{"compound": "gaseous PdH⁻", "system": "singlet, anion of: palladium monohydride", "method": "ωB97X-D3(BJ)", "R_Pd–H [Å]": 1.554}